Simulation summary

The etch step (*Si)3CH + O(g) → (*Si)3C• + OH(g) (O• taking H) on 4H-SiC(000-1), with one H on each top C atom (0.98 nm² cell) was studied in HSE06-D3(BJ)//r2SCAN+rVV10 (remark: not checked against measurements; on the hexagonally stacked one of this polytype's two terraces), where its energy of reaction between the separated reactants and the separated products equals -0.14 eV.
the reaction SiBr2CH3* → CH3* + SiBr2* on Si-terminated HfSi(210) (axes b < c < a) was studied in RPBE//rev-vdW-DF2 (remark: not checked against measurements), where its reaction energy at infinite separation of the adsorbed species equals 1.05 eV.
Within rev-vdW-DF2 on r2SCAN+rVV10 geometries, the reaction Al-O + HF → Al-F + H-O of one molecule with one Al-O bond in a-MgAl₂O₄ (attack on Al with 4 O ligands, at one bond of length 1.76 Å selected for a low TS, leaving O attached to 2 Al and 1 Mg at 109° and 151° relative to the bond) (remark: the same calculation in r2SCAN+rVV10 missed its lab check on reaction energies; a learned potential made the glass; other bonds change too; the search is unsure in glasses with a metal; the attacked bond doesn't fully break) is found to have a reaction energy relative to the gas-phase molecule and the pristine glass (negative = exothermic) of -0.63 eV.
Within optB88-vdW//rev-vdW-DF2, the decomposition of AlH(CH₃)₂* to Al(CH₃)₂* + H* on the Al/Rh termination of RhAl(110) in the presence of preadsorbed aluminum (15.8 atoms/nm²) (surface cell area 1.01 nm²) (remark: this method puts whole depositions too far uphill; the surface itself rearranges) is found to have a reaction energy at infinite separation of the adsorbed species of 0.23 eV.
The reaction Ge-Se + H2O → Ge-OH + H-Se of one molecule with one Ge-Se bond in amorphous GeSe (lowest found in a search over such bonds) was studied in PBE0-D3(BJ) on r2SCAN+rVV10 geometries (remark: the same calculation in r2SCAN+rVV10 missed its lab check on reaction energies; a learned potential made the glass), where its reaction energy relative to the gas-phase molecule and the pristine glass (negative = exothermic) equals 0.01 eV.
Within optB88-vdW//rev-vdW-DF2, the reaction Sc(CH3NCH2)(N(CH3)2)2* → Sc(N(CH3)2)2* + CH3NCH2* on Sc/Si-terminated ScSi(010) (axes c < a < b) (remark: this method puts whole depositions too far uphill) is found to have a reaction energy at infinite separation of the adsorbed species of 1.65 eV.
Within optB88-vdW//rev-vdW-DF2, the surface reaction cyclo[C(CO)CHCHCHCH](ads) → cyclo[CCHCHCHCH](ads) + CO(ads) on Ir(100) (remark: not checked against measurements) is found to have a reaction energy at infinite separation of the adsorbed species of -0.53 eV.
Within RPBE//r2SCAN+rVV10, the reaction N-H* + N-InMe2* → (N)2InMe* + CH4 (later ligand exchange; following N-H* + InMe3 → N-InMe2* + CH4; the grafted In is bonded to one N and two NH2 of the surface) on β-Si3N4(0001) with 6.0 NH2 and 6.0 NH per nm² (1.50 nm² cell) (remark: not checked against measurements) is found to have an energy of the separated products relative to the initial state of -0.93 eV, a surface reaction energy before desorption of the gaseous product of -0.84 eV and a desorption energy E_des of the gaseous product of -0.09 eV.
the reaction SiH₃Cl* → SiH₃* + Cl* on Si-terminated tetragonal MoSi₂(112) precovered with 1.8 C₆H₆ per nm² (surface cell area 1.65 nm²) was studied in RPBE//rev-vdW-DF2 (remark: not checked against measurements; an adsorbed state may be short-lived), where its reaction energy at infinite separation of the adsorbed species equals -0.78 eV.
Within rev-vdW-DF2, Si₂H₆* dissociation into SiH₃SiH₂* and H* on the Si-terminated (112) surface of tetragonal WSi₂ with 8.0 preadsorbed Cl atoms per nm² (surface cell area 1.24 nm²) (remark: not checked against measurements; the surface itself rearranges; the layer rearranges into a lower form than its reference; the layer rearranges into a higher form than its reference, and a lower one may exist; the layer has a lower arrangement that the search missed; may include a further rebuilding of the surface) is found to have a reaction energy at infinite separation of the adsorbed species of 0.48 eV.
Within ωB97M-V//r2SCAN+rVV10, the ligand transfer F* + BI3 → I* + BFI2, which hands I to a top Al atom (originally bonded to 3 O and 3 F) on fluorinated α-Al₂O₃(0001) with 15.3 F/nm² (1.37 nm² surface cell) (remark: not checked against measurements; a surface atom is also pulled from its site; the product has a lower form) is found to have an energy of reaction between the separated reactants and the separated products of 2.04 eV and a desorption energy (E_des) of the gas-phase product of 0.55 eV.
Within r2SCAN on r2SCAN+rVV10 geometries, the reaction Hf-N + HCl → Hf-Cl + H-N of one molecule with one Hf-N bond in a-Hf₂Si₂O₅N₂ (at one 2.06 Å bond picked for a low product, with the attacked Hf bonded to 5 O and 1 N, and the leaving N to 1 Si and 2 Hf at angles of 100° and 120° to the bond) (remark: the same calculation in r2SCAN+rVV10 missed its lab check on reaction energies; a learned potential made the glass; other bonds change too; the search is unsure in glasses with a metal; the molecule falls apart with no barrier; the attacked bond doesn't fully break; counted from a lower form of the glass) is found to have a reaction energy relative to the gas-phase molecule and the pristine glass (negative = exothermic) of -1.10 eV.